Relaxed structures from a DFT study of these cases:
- the Σ3 (111)[1-10] symmetric tilt grain boundary in fluorite NiSi2; pulled along its normal at 0 K with the lateral lattice held, 30-site bicrystal 3.8 Å across at its narrowest with boundaries 16 Å apart
- a perfect crystal of fluorite NiSi2; pulled normal to (111) at 0 K with the lateral lattice held and no shear, in its smallest cell

They can include metastable forms, forms that only their symmetry keeps from distorting, and reference structures, such as a clean host or a free molecule. Many lattices were held, and may come from another functional. Learned potentials proposed many of the starting structures, and made any amorphous part.

A periodic cell (1 Ni and 2 Si atoms), relaxed in RPBE with the lattice held, which leaves a tensile stress of 24.5 GPa along z:
3
Lattice="-1.9359 -1.1177 4.3942 1.9359 -1.1177 4.3942 0 2.2354 4.3942" pbc="T T T"
Ni 0 0 0
Si 0 0 2.735
Si 0 0 10.448

A periodic cell (1 Ni and 2 Si atoms), relaxed in RPBE with the lattice held, which leaves a tensile stress of 24.3 GPa along z:
3
Lattice="-1.9359 -1.1177 4.489 1.9359 -1.1177 4.489 0 2.2354 4.489" pbc="T T T"
Ni 0 0 0
Si 0 0 2.77
Si 0 0 10.697

A periodic cell (1 Ni and 2 Si atoms), relaxed in RPBE with the lattice held, which leaves a tensile stress of 24.0 GPa along z:
3
Lattice="-1.9359 -1.1177 4.5839 1.9359 -1.1177 4.5839 0 2.2354 4.5839" pbc="T T T"
Ni 0 0 0
Si 0 0 2.806
Si 0 0 10.946

A periodic cell (1 Ni and 2 Si atoms), relaxed in RPBE with the lattice held, which leaves a tensile stress of 23.5 GPa along z:
3
Lattice="-1.9359 -1.1177 4.6787 1.9359 -1.1177 4.6787 0 2.2354 4.6787" pbc="T T T"
Ni 0 0 0
Si 0 0 2.843
Si 0 0 11.193

A periodic cell (1 Ni and 2 Si atoms), relaxed in RPBE with the lattice held, which leaves a tensile stress of 24.4 GPa along z:
3
Lattice="-1.9359 -1.1177 4.4416 1.9359 -1.1177 4.4416 0 2.2354 4.4416" pbc="T T T"
Ni 0 0 0
Si 0 0 2.753
Si 0 0 10.572

A periodic cell (1 Ni and 2 Si atoms), relaxed in RPBE with the lattice held, which leaves a tensile stress of 24.5 GPa along z:
3
Lattice="-1.9359 -1.1177 4.4179 1.9359 -1.1177 4.4179 0 2.2354 4.4179" pbc="T T T"
Ni 0 0 0
Si 0 0 2.745
Si 0 0 10.508
